Calculated properties

frankdicksonite (barium difluoride) (started as fluorite) was studied in DFT (r2SCAN), where its polycrystalline Poisson's ratio ν (Hill average) equals 0.317, its isotropic aggregate V$_{P}$ equals 4.428 km/s, its transverse wave speed c$_{T}$ in a polycrystalline solid equals 2.292 km/s and its elastic Debye temperature θ$_{D}$ equals 282.6 K. In the lab, it shows a Poisson's ratio of 0.309 (298 K, Hill average of single-crystal elastic constants), a longitudinal speed of sound of 4.35 km/s (fluorite, polycrystal), a transverse speed of sound of 2.284 km/s (fluorite, 298 K, Hill average, pulse superposition) and a Debye temperature of 283 K (cubic).